crystal; system; theory; remark; ΔEB(Bi 4f) relative to Bi_Ge (q = +1) [eV]
diamond-cubic germanium; substitutional Bi impurity neighboring a substitutional C impurity, at the measured lattice, charge +1, atom: Bi with 1 C at 2.39 Å and 3 Ge at 2.73 Å, part of the defect; HSE06 ΔSCF on r²SCAN geometries; "such values missed their lab check, which had only other elements; one k-point can split like atoms by about 0.3 eV; the frozen core may make Bi's shifts too large"; 0.24